Simulation summary

an interstitial O2 molecule in amorphous In-Zn oxide (In:Zn = 1:1), at a site beside a void where it rests at charge 0 as a triplet O2 molecule, with O bonded to In at 2.58 Å, and O bonded to Zn at 2.19 Å, Fermi level at the conduction band minimum, against O2 gas | DD-PBE0 (remark: a learned potential made the glass; not checked against measurements, and a related check on crystals missed; without dispersion; one site in one model; includes a lasting rearrangement of the glass) | formation energy in charge state -1 0.75 eV
clean AlN(10-10), surface Al atom (bonded to 3 N, and to F of the adsorbate; 0.1 Å above the adsorbate-free surface's top heavy atom; one of 2 alike) beside intact adsorbed BF3, coverage = 1.08/nm2 | r2SCAN ΔSCF on r2SCAN+rVV10 geometries (remark: its lab check passed, but had no case like this; its calibration, in a metal, may not carry over; at best metastable, as a reacted form is lower; a bond of the surface opens) | EB(Al 2p3/2) (adsorbate-free surface E_vac = 0, calibrated to one experimental line) 78.25 eV
MgO (space group Fm-3m), B on Mg's site next to Ti on Mg's site, charge -1, spin 1, about Cs symmetry, nucleus: Mg with 6 O at 1.96 to 2.14 Å, 6.64 Å from the atom with the most spin | DFT-HSE06 (remark: the isotropic part lacks core polarization) | ²⁵Mg A-tensor eigenvalue closest to zero -1.19 MHz | magnesium-25 hyperfine interaction along the principal axis of second-strongest coupling -1.20 MHz | ²⁵Mg principal hyperfine coupling constant of largest magnitude -1.51 MHz
diamond (C), substitutional sulfur next to substitutional magnesium, charge -1, spin 1/2, about Cs symmetry, nucleus: S with 3 C at 1.71 to 1.84 Å and 1 Mg at 2.12 Å, part of the defect and with the most spin | DD-PBE0 on HSE06 geometries (remark: this charge is never the stable one; probably depends on the cell's size; the isotropic part lacks core polarization) | isotropic ³³S hyperfine constant 21.8 MHz | ³³S axial hyperfine coupling constant b (where A∥ = a + 2b) 23.0 MHz
zinc-blende InP (space group F-43m), Mo on In's site, net spin 2 μB at charge +1 and 1 μB at charge 0 | DD-r2SCAN + one-dimensional multiphonon theory with HSE06 coupling (remark: other routes probably dominate; such values missed their lab check badly, and real capture can be far faster) | σn (direct multiphonon, 300 K, q = +1) 2.8e-21 cm²
IrSi (space group Pnma, #62), germanium impurity atoms dissolved, element-rich limits at μi = μi(pure element) or where a vacancy formation energy reaches zero, other compounds neglected | PBEsol on r2SCAN geometries (remark: the same calculation in r2SCAN missed its lab check) | equilibrium activation energy Q for diffusion via Si vacancies in the Ir-rich limit, measured from its lowest-energy site 3.40 eV | equilibrium Ea for Si-vacancy-assisted diffusion from the ground-state site, Si-rich 5.00 eV
a Si dangling bond (backed by two O and one Si) near the interface of SiO2 on Si0.75Ge0.25(110) strained to Si, 1.4 Å into the amorphous SiO2 from interface 1, total charge 0, reaction: Si-Cl + H2O → Si-OH + HCl | DFT-HSE06 (remark: one path at one site in one model; a higher saddle may be missing; not checked against measurements) | Ea (forward) 1.03 eV | energy of the transition state relative to the final state 1.03 eV
association complex formed by SiH2(OCH3)2 and BH3 in the gas phase before they exchange ligands to yield SiH3OCH3 and BH2OCH3, singlet state | ωB97X-D3(BJ) | silicon–oxygen distance for the bond that the reaction cleaves 1.69 Å | Si–O Mayer BO (bond cleaved in the reaction) 0.90 | boron–hydrogen distance for the bond that the reaction cleaves 1.22 Å | B–H Mayer BO (bond cleaved in the reaction) 0.92 | r(Si–H) for the bond made in the reaction 2.64 Å | silicon-hydrogen bond order from Mayer analysis for the bond that the reaction forms 0.05
TaF5* → TaF4* + F* on I-precovered, Al-terminated Al3Ta(110) (2.9 I/nm²), slab area 1.4 × 10⁻¹⁴ cm² per cell | rev-vdW-DF2 (remark: this method puts whole depositions too far uphill; an adsorbed state may be short-lived) | reaction energy with each species adsorbed separately -0.14 eV
gaseous MoCl2Br3, name: tribromodichloromolybdenum | binary-encounter-Bethe (BEB) theory on G0W0 levels//ωB97X-D3(BJ) (remark: not checked against measurements) | 70 eV total electron ionisation (EI) cross-section 24.8 Å² | 100 eV total electron ionisation (EI) cross-section 23.4 Å² | 200 eV total electron ionisation (EI) cross-section 17.7 Å² | 500 eV total electron ionisation (EI) cross-section 10.0 Å² | 1000 eV total electron ionisation (EI) cross-section 5.99 Å²
hydroxylated α-Al2O3(0001) slab carrying 15.3 bridging OH groups per square nanometre, reaction O-SiHCl2* + H2O → O-SiHCl(OH)* + HCl (co-reactant's ligand exchange; following O-H* + SiHCl3 → O-SiHCl2* + HCl; the grafted Si is bonded to one O of the surface), simulation box cross-sectional area: 1.37 nm2 | transition-state theory on HSE06-D3(BJ)//r2SCAN+rVV10 (remark: r2SCAN+rVV10 missed its lab check on barriers) | lg(k/s⁻¹) for passage over the barrier from the adsorbed state at 300 °C 7.8 | lg(k/s⁻¹) for passage over the barrier from the adsorbed state at 400 °C 8.4
HfZrO4 (space group Pc, #7), yttrium replacing hafnium next to magnesium replacing hafnium, alloy with ordered site occupancies, energetically preferred defect structure taken separately for each charge | DFT-HSE06 (remark: not checked against measurements) | defect relaxation volume in charge state -1 at EF = E_VBM 7.3 Å^3 | relaxation volume (charge state -1, electron reservoir at the CBM) 5.6 Å^3 | gradient of formation energy against tensile biaxial strain, (001) plane, charge -1, p-type limit (EF at VBM) -50 meV/% | strain coefficient of the formation energy for uniaxial stress along [100], tension positive, charge state q = -1, EF = VBM 68 meV/%
Pt(CH2CHCH2)2 adsorbed on the Pt(111) surface | rev-vdW-DF2 (remark: this method missed its lab check on binding energies) | harmonic-oscillator adsorption free energy at 10 Pa, 200 °C -1.80 eV | harmonic-oscillator adsorption free energy at 10 Pa, 300 °C -1.50 eV | harmonic-oscillator adsorption free energy at 10 Pa, 400 °C -1.20 eV
B_Si point defect near the interface of SiO2 on Si3N4, site with 1 N and 3 O neighbors in amorphous SiO2, 0.8 Å away from interface 2 | HISS (remark: one site in one model; the same calculation in HSE06 missed its lab check) | Hubbard U of the defect level, U_eff, with q = 0 as the middle charge state 1.03 eV
a-InGaZnO (In:Ga:Zn = 2:3:1), O atom (bonded to 2 Ga and 1 Zn at 1.82 to 2.09 Å), quenched structure 5, no defects | LAK on r2SCAN geometries (remark: such values missed their lab check; a learned potential made the glass) | electric quadrupole coupling constant C_Q of the O-17 nucleus 4.51 MHz
the reaction MoOCl4* → MoCl4* + O* on Si-terminated tetragonal MoSi2(112) precovered with 5.6 I per nm², 1.24 nm² cell | optB88-vdW//rev-vdW-DF2 (remark: the same calculation in rev-vdW-DF2 missed its lab check on clean surfaces' barriers; the surface itself rearranges; the layer rearranges into a higher form than its reference, and a lower one may exist; the barrier may be too high, as the path starts above the reactants' lowest state; the search may have missed a lower arrangement of the layer) | intrinsic activation energy of the surface step, from the adsorbed reactant 1.63 eV
wet-etch cleavage of the Si-C bond of Si(OH)3-CH2OH by HF2⁻ in water (cluster stand-in for an as-deposited or plasma-exposed low-k film), associative attack at 1 molar etchant, with 3 more water molecules included explicitly | ωB97M-V/SMD//B3LYP-D4 (remark: this method missed its lab check) | ΔG of the reactant complex vs. separated reactants (25 °C) 9.0 kJ/mol
WSi2 (space group I4/mmm, #139), vacancy-mediated scandium diffusion, W-site substitutional–vacancy pair, vacancy also on the W site | PBEsol on r2SCAN geometries (remark: the same calculation in r2SCAN missed its lab check; may not be converged with the cell's size; an upper bound) | Ea for diffusion at constant cv 6.62 eV
Mo (space group Im-3m, #229), ordered substitutional alloy with Sc occupying 1/16 of the Mo sites, neutral Mo15Sc supercell, space group Pm-3m, uniaxial tension along [100], transverse stresses relaxed | DFT-r2SCAN | ε_trans (⊥ load, ⊥ [010]) at ε_axial = +1% -0.2 % | ε_trans (⊥ load, ⊥ [010]) at ε_axial = +2.5% -0.6 % | ε_trans (⊥ load, ⊥ [010]) at ε_axial = +5% -1.2 % | ε_trans (⊥ load, ⊥ [010]) at ε_axial = +7.5% -1.8 % | ε_trans (⊥ load, ⊥ [010]) at ε_axial = +10% -2.5 % | ε_trans (⊥ load, ⊥ [010]) at ε_axial = +12.5% -3.2 %
In2O3 in the amorphous phase, O atom (bonded to 4 In; 2.96 Å from the defect) at interstitial H (charge +1; as a hydroxyl; nearest metals In at 2.6 Å, In at 2.6 Å, In at 2.6 Å, In at 2.7 Å and In at 2.8 Å) | DFT-r2SCAN (remark: such values missed their lab check; a learned potential made the glass) | electric quadrupole coupling constant C_Q of the O-17 nucleus 2.23 MHz | electric-field-gradient (EFG) asymmetry η 0.67
F-decorated α-quartz SiO2(0001), 9.7 F per nm², etch step (*O)2SiF2 + Cl2(g) → (*O)SiClF2 + *OCl (Cl2 breaking the Si-O back bond), periodic surface cell, 1.44 nm² in area | rev-vdW-DF2//r2SCAN+rVV10 (remark: r2SCAN+rVV10 missed its lab check on barriers; a lower path may exist) | intrinsic barrier from the adsorbed state 2.50 eV | ETS relative to the separated reactants 2.34 eV | activation barrier in the reverse direction 0.46 eV | overall energy barrier (largest energy rise from any state to any later state) 2.50 eV
amorphous Na2Si2O5, one Ar atom, at one cell's bottleneck, in a ring of 2 Na, 5 Si and 7 O atoms, centred 1.3 Å from the nearest atom of the undisturbed glass, closest contact Ar to O 2.60 Å | transition-state theory on r2SCAN+rVV10 (remark: not checked against measurements; a learned potential made the glass; bonds of the glass change; uncertain by an order of magnitude or more; a real film may be far more permeable) | log10 permeability coefficient (mol m⁻¹ s⁻¹ Pa⁻¹) for that cell at 25 °C, dilute gas -39.0 | log10 permeability coefficient (mol m⁻¹ s⁻¹ Pa⁻¹) for that cell at 200 °C, dilute gas -29.9 | log10 permeability coefficient (mol m⁻¹ s⁻¹ Pa⁻¹) for that cell at 400 °C, dilute gas -25.2
Cu in place of Al at the Al3Sc(111)/SiC(111) (3C polytype, Si-terminated) coincidence interface, 1 solute per 1.16 nm², 4:13 surface unit cell match, twist angle 13.9°, SiC strain 4.1% and 4.1% | DFT-r2SCAN (remark: not checked against measurements; an idealized interface, with no sites tried inside the SiC) | energy change on moving the solute from a substitutional site in bulk Al3Sc to the most stable segregation site -0.02 eV
subsurface boron occupying an interstitial position in Si-terminated NbSi2(10-12), 1.0 B atoms/nm², lowest-energy site 2.15–4.3 Å below the surface | r2SCAN+rVV10 on rescaled rev-vdW-DF2 geometries (remark: the same calculation in rev-vdW-DF2 missed its lab check on pure metals) | formation energy of absorbed B from gas-phase BH3 with 3/2 H2(g) as by-product (negative means exothermic) -0.76 eV | energy relative to adsorbed B 0.41 eV
extra O atom at an interstitial site near the amorphous Al2O3/amorphous InGaZn4O7 interface, host a-Al2O3, depth from interface 1: 0.1 Å, bonded neighbors: 2 O at q = +2, 2 Al and 3 Zn at q = -2 | HISS (remark: one site in one model; includes a wider rearrangement of the stack; the defect moves or rebonds away from this site; not converged with the cell's size; the same calculation in HSE06 missed its lab check) | Et − Ev (0/-2), a-InGaZn4O7 1.79 eV
GaF3(01-12), fivefold site, reaction Ga(py)* + 3 F* → Ga vacancy + GaF3(py)(g) (py = pyridine) at a top Ga atom (originally bonded to 5 F), periodic surface cell, 2.01 nm² in area | ωB97M-V//r2SCAN+rVV10 (remark: not checked against measurements) | energy required for desorption of the etch product 5.00 eV
a single Cl adatom on monolayer MoTe2 | DFT-PBEsol (remark: the same calculation in r2SCAN+rVV10 missed its lab check on barriers) | activation energy for adatom hopping along the easiest direction 0.047 eV
rock salt GaN with Mg on 25% of the cation sites and Sn on 25% of the cation sites, stress-free, one quasi-random Ga24Mg12Sn12N48 cell | DFT-r2SCAN (remark: not checked against measurements) | lattice parameter a 4.359 Å
amorphous phase of Ti60Al15N25, liquid-quenched | DFT-PBEsol (remark: a learned potential made the glass) | total DOS per atom at the Fermi energy 0.73 states/(eV atom)
cubic Sc2O3, vanadium replacing scandium, Wyckoff position 24d, coordinated by 6 O at an average distance of 2.12 Å | DFT-r2SCAN | shortest V–O bond length, q = +1 1.90 Å | magnitude of the V displacement from its lattice site for defect charge +1 0.02 Å | shortest V–O bond length, q = -1 2.11 Å | magnitude of the V displacement from its lattice site for defect charge -1 0.02 Å
reaction cyclo[C(CHC)CCCHCH]* → cyclo[CCCCHCH]* + CHC* on Ru(10-15) precovered with 8.9 O per nm², slab area 1.35 × 10⁻¹⁴ cm² per cell | optB88-vdW//rev-vdW-DF2 (remark: not checked against measurements; the layer rearranges into a higher form than its reference, and a lower one may exist; the search may have missed a lower arrangement of the layer) | reaction energy with each species adsorbed separately 0.74 eV
cubic ZnTe, chromium at an interstitial site | DD-RSH-CAM (remark: a lower state may be missing; the guest may have taken a host atom's site; this method missed its lab check) | q_min (lowest stable charge state) -1 e